- NaIrS2 in R-3m, no. 166: r²SCAN+rVV10 largest Brillouin figure n⁷p²/ρv 1181 10⁻⁹ m² s/kg, change of the mean refractive index with pressure 6.42 10⁻³ per GPa, largest stress-optic coefficient 34.14 per TPa, largest acousto-optic figure of merit for longitudinal sound 21.24 10⁻¹⁵ s³/kg
- Tl2Mo2O7 in P-1, no. 2: r²SCAN+rVV10 largest Brillouin figure n⁷p²/ρv 1950 10⁻⁹ m² s/kg, change of the mean refractive index with pressure 51.75 10⁻³ per GPa, largest stress-optic coefficient 51.46 per TPa, largest acousto-optic figure of merit for longitudinal sound 227.42 10⁻¹⁵ s³/kg
- K2LiRhH6 in P-3m1, no. 164: r²SCAN+rVV10 largest Brillouin figure n⁷p²/ρv 205 10⁻⁹ m² s/kg, change of the mean refractive index with pressure 23.70 10⁻³ per GPa, largest stress-optic coefficient 14.87 per TPa, largest acousto-optic figure of merit for longitudinal sound 10.61 10⁻¹⁵ s³/kg
- LiAgBr2 in I41/amd, no. 141: r²SCAN+rVV10 largest Brillouin figure n⁷p²/ρv 533.2 10⁻⁹ m² s/kg, change of the mean refractive index with pressure 15.55 10⁻³ per GPa, largest stress-optic coefficient 21.9 per TPa, largest acousto-optic figure of merit for longitudinal sound 24.41 10⁻¹⁵ s³/kg
- Rb2CdCr2O8·2H2O in P-1: r²SCAN+rVV10 largest Brillouin figure n⁷p²/ρv 296 10⁻⁹ m² s/kg, change of the mean refractive index with pressure 18.72 10⁻³ per GPa, largest stress-optic coefficient 11.78 per TPa, largest acousto-optic figure of merit for longitudinal sound 14.66 10⁻¹⁵ s³/kg
- NaLi3Zn2I8 in R-3m, no. 166: r²SCAN+rVV10 largest Brillouin figure n⁷p²/ρv 405.2 10⁻⁹ m² s/kg, change of the mean refractive index with pressure 27.56 10⁻³ per GPa, largest stress-optic coefficient 25.5 per TPa, largest acousto-optic figure of merit for longitudinal sound 25.8 10⁻¹⁵ s³/kg
- CsGaS2-mC16: r²SCAN+rVV10 largest Brillouin figure n⁷p²/ρv 726.9 10⁻⁹ m² s/kg, change of the mean refractive index with pressure 44.80 10⁻³ per GPa, largest acousto-optic figure of merit for longitudinal sound 60.1 10⁻¹⁵ s³/kg
- LiClF2 in C2/c, no. 15: r²SCAN+rVV10 largest Brillouin figure n⁷p²/ρv 809 10⁻⁹ m² s/kg, change of the mean refractive index with pressure 33.07 10⁻³ per GPa, largest stress-optic coefficient 47.7 per TPa, largest acousto-optic figure of merit for longitudinal sound 43.17 10⁻¹⁵ s³/kg
- Na2Te2O7 in Imma: r²SCAN+rVV10 largest Brillouin figure n⁷p²/ρv 92.0 10⁻⁹ m² s/kg, change of the mean refractive index with pressure -3.79 10⁻³ per GPa, largest stress-optic coefficient 4.92 per TPa, largest acousto-optic figure of merit for longitudinal sound 3.13 10⁻¹⁵ s³/kg
- rubidium lead trichloride in Cmcm, no. 63: r²SCAN+rVV10 largest Brillouin figure n⁷p²/ρv 667 10⁻⁹ m² s/kg, change of the mean refractive index with pressure 34.65 10⁻³ per GPa, largest stress-optic coefficient 64.9 per TPa, largest acousto-optic figure of merit for longitudinal sound 67.4 10⁻¹⁵ s³/kg
- rhodium(III) oxide in Pbcn, no. 60: DFT-r2SCAN largest Brillouin figure n⁷p²/ρv 1017 10⁻⁹ m² s/kg, change of the mean refractive index with pressure -6.95 10⁻³ per GPa, largest stress-optic coefficient 24.63 per TPa, largest acousto-optic figure of merit for longitudinal sound 43.28 10⁻¹⁵ s³/kg
- Na2Li3AuO4 in C2/m: r²SCAN+rVV10 largest Brillouin figure n⁷p²/ρv 55.6 10⁻⁹ m² s/kg, change of the mean refractive index with pressure 2.77 10⁻³ per GPa, largest stress-optic coefficient 8.1 per TPa, largest acousto-optic figure of merit for longitudinal sound 1.38 10⁻¹⁵ s³/kg
- Pb6(Te2O6)(TeO3)2Br4 in C2/m, no. 12: r²SCAN+rVV10 largest Brillouin figure n⁷p²/ρv 752.5 10⁻⁹ m² s/kg, change of the mean refractive index with pressure 24.12 10⁻³ per GPa, largest acousto-optic figure of merit for longitudinal sound 51.7 10⁻¹⁵ s³/kg
- CsAsOF4 in P21/c: r²SCAN+rVV10 largest Brillouin figure n⁷p²/ρv 111.5 10⁻⁹ m² s/kg, change of the mean refractive index with pressure 18.57 10⁻³ per GPa, largest stress-optic coefficient 4.5 per TPa, largest acousto-optic figure of merit for longitudinal sound 10.59 10⁻¹⁵ s³/kg
- Sr2P2S6 in P21/c, no. 14: r²SCAN+rVV10 largest Brillouin figure n⁷p²/ρv 1069.9 10⁻⁹ m² s/kg, change of the mean refractive index with pressure 30.72 10⁻³ per GPa, largest stress-optic coefficient 17.83 per TPa, largest acousto-optic figure of merit for longitudinal sound 38.8 10⁻¹⁵ s³/kg
- CsLaZnTe3 in Cmcm, no. 63: r²SCAN+rVV10 largest Brillouin figure n⁷p²/ρv 1392.2 10⁻⁹ m² s/kg, change of the mean refractive index with pressure 59.44 10⁻³ per GPa, largest stress-optic coefficient 23.62 per TPa, largest acousto-optic figure of merit for longitudinal sound 212.9 10⁻¹⁵ s³/kg
- K2Zn2O3 in P21/c: r²SCAN+rVV10 largest Brillouin figure n⁷p²/ρv 13.9 10⁻⁹ m² s/kg, change of the mean refractive index with pressure -2.30 10⁻³ per GPa, largest stress-optic coefficient 13.5 per TPa, largest acousto-optic figure of merit for longitudinal sound 1.32 10⁻¹⁵ s³/kg
- Cs3Ag3As2 in R-3m: r²SCAN+rVV10 largest Brillouin figure n⁷p²/ρv 1194.6 10⁻⁹ m² s/kg, change of the mean refractive index with pressure 46.83 10⁻³ per GPa, largest stress-optic coefficient 57.3 per TPa, largest acousto-optic figure of merit for longitudinal sound 130.82 10⁻¹⁵ s³/kg
- Cs2GeBrCl3 in Aem2, no. 39: r²SCAN+rVV10 largest Brillouin figure n⁷p²/ρv 4227.6 10⁻⁹ m² s/kg, change of the mean refractive index with pressure 88.19 10⁻³ per GPa, largest stress-optic coefficient 78.46 per TPa, largest acousto-optic figure of merit for longitudinal sound 328.2 10⁻¹⁵ s³/kg
- CsYbBr3 in Pm-3m, no. 221: r²SCAN+rVV10 largest Brillouin figure n⁷p²/ρv 775.5 10⁻⁹ m² s/kg, change of the mean refractive index with pressure 38.67 10⁻³ per GPa, largest stress-optic coefficient 19 per TPa, largest acousto-optic figure of merit for longitudinal sound 49.33 10⁻¹⁵ s³/kg
- KAgO in I4/mmm: r²SCAN+rVV10 largest Brillouin figure n⁷p²/ρv 289 10⁻⁹ m² s/kg, change of the mean refractive index with pressure 18.10 10⁻³ per GPa, largest stress-optic coefficient 14.5 per TPa, largest acousto-optic figure of merit for longitudinal sound 16.96 10⁻¹⁵ s³/kg
- NaTlB2S6 in P1, no. 1: r²SCAN+rVV10 largest Brillouin figure n⁷p²/ρv 2019.8 10⁻⁹ m² s/kg, change of the mean refractive index with pressure 56.19 10⁻³ per GPa, largest acousto-optic figure of merit for longitudinal sound 159.4 10⁻¹⁵ s³/kg
- In2SeS2 in I41md: r²SCAN+rVV10 largest Brillouin figure n⁷p²/ρv 920.4 10⁻⁹ m² s/kg, change of the mean refractive index with pressure 43.13 10⁻³ per GPa, largest stress-optic coefficient 29.09 per TPa, largest acousto-optic figure of merit for longitudinal sound 52.9 10⁻¹⁵ s³/kg
- rock-salt BaS in Fm-3m: r²SCAN+rVV10 largest Brillouin figure n⁷p²/ρv 347.1 10⁻⁹ m² s/kg, change of the mean refractive index with pressure 10.92 10⁻³ per GPa, largest stress-optic coefficient 13.9 per TPa, largest acousto-optic figure of merit for longitudinal sound 8.98 10⁻¹⁵ s³/kg
- GaAl4Sb5 in Imm2, no. 44: r²SCAN+rVV10 largest Brillouin figure n⁷p²/ρv 428.1 10⁻⁹ m² s/kg, change of the mean refractive index with pressure -21.43 10⁻³ per GPa, largest stress-optic coefficient 30.2 per TPa, largest acousto-optic figure of merit for longitudinal sound 53.28 10⁻¹⁵ s³/kg
- Rb2PtCl2F4 in I4/mmm, no. 139: r²SCAN+rVV10 largest Brillouin figure n⁷p²/ρv 425 10⁻⁹ m² s/kg, change of the mean refractive index with pressure 39.10 10⁻³ per GPa, largest stress-optic coefficient 54.41 per TPa, largest acousto-optic figure of merit for longitudinal sound 228.53 10⁻¹⁵ s³/kg
- Ba2NBr in R-3m, no. 166: r²SCAN+rVV10 largest Brillouin figure n⁷p²/ρv 578.5 10⁻⁹ m² s/kg, change of the mean refractive index with pressure 11.94 10⁻³ per GPa, largest stress-optic coefficient 48.3 per TPa, largest acousto-optic figure of merit for longitudinal sound 13.29 10⁻¹⁵ s³/kg
- Na3AlP2 in Ibam, no. 72: r²SCAN+rVV10 largest Brillouin figure n⁷p²/ρv 158.2 10⁻⁹ m² s/kg, largest stress-optic coefficient 18.7 per TPa, largest acousto-optic figure of merit for longitudinal sound 5.38 10⁻¹⁵ s³/kg
- IrSi3P3 in P1, no. 1: r²SCAN+rVV10 largest Brillouin figure n⁷p²/ρv 1122.2 10⁻⁹ m² s/kg, change of the mean refractive index with pressure -3.84 10⁻³ per GPa, largest stress-optic coefficient 27.3 per TPa, largest acousto-optic figure of merit for longitudinal sound 15.56 10⁻¹⁵ s³/kg
- KBiSe2 in R-3m, no. 166: r²SCAN+rVV10 largest Brillouin figure n⁷p²/ρv 759 10⁻⁹ m² s/kg, change of the mean refractive index with pressure 6.24 10⁻³ per GPa, largest stress-optic coefficient 51.02 per TPa, largest acousto-optic figure of merit for longitudinal sound 29.24 10⁻¹⁵ s³/kg
- SrGeSeS in Pmc21, no. 26: r²SCAN+rVV10 largest Brillouin figure n⁷p²/ρv 35732 10⁻⁹ m² s/kg, change of the mean refractive index with pressure 45.37 10⁻³ per GPa, largest stress-optic coefficient 106.58 per TPa, largest acousto-optic figure of merit for longitudinal sound 570.84 10⁻¹⁵ s³/kg
- barium cadmium pyrophosphate in P-1, no. 2: r²SCAN+rVV10 largest Brillouin figure n⁷p²/ρv 75.0 10⁻⁹ m² s/kg, change of the mean refractive index with pressure 4.77 10⁻³ per GPa, largest stress-optic coefficient 5.22 per TPa, largest acousto-optic figure of merit for longitudinal sound 2.18 10⁻¹⁵ s³/kg